First-principles data

Formula & System & Method & Remark & Energy of the solute at its most stable segregation site minus that on a substitutional site in bulk MoSi$_{2}$ [eV] \\
\hline
W replacing Mo at the (112)[1$\bar{1}$0] STGB in C11b MoSi$_{2}$ & solute coverage of one atom per 0.82 nm² & r²SCAN & not checked against measurements & -0.02 \\